Simulation summary

With transition-state theory on HSE06-D3(BJ)//r²SCAN+rVV10 with a CCSD(T) cluster correction, we obtain for the etch step (*O)SiF3 + HF(g) → *OH + SiF4(g) (HF breaking the last Si-O back bond; once the site has reacted with 2 HF) on hydroxylated α-quartz SiO$_{2}$(10$\bar{1}$0) with 7.6 vicinal silanols nm⁻² (periodic slab with a lateral area of 1.31 nm²) (remark: r2SCAN+rVV10 missed its lab check on barriers) a base-10 logarithm of the reaction rate in s⁻¹ per unoccupied site, starting from the gaseous reactant at 1 Torr and 25 °C of -13.2, a base-10 logarithm of the reaction rate in s⁻¹ per unoccupied site, starting from the gaseous reactant at 1 Torr and 250 °C of -6.7, a base-10 logarithm of the reaction rate in s⁻¹ per unoccupied site, starting from the gaseous reactant at 1 Torr and 600 °C of -3.2, a log10 of the forward rate constant (s⁻¹) at 25 °C, starting from the adsorbed reactant of -11.5, a log10 of the forward rate constant (s⁻¹) at 250 °C, starting from the adsorbed reactant of -1.3 and a log10 of the forward rate constant (s⁻¹) at 600 °C, starting from the adsorbed reactant of 4.1.